DFT results

According to mBEEF, Pd3In (space group Pm-3m) (uniaxially strained by -0.8% along [110]) has a density of electronic states g(E) within roughly 0.2 eV on either side of the Fermi level of 0.779 states/eV per atom, a mean Fermi speed of 3.711 10⁵ m/s, a total energy per atom referenced to zero strain of 0.333 meV/atom and a uniaxial normal stress (compression negative) of -0.863 GPa.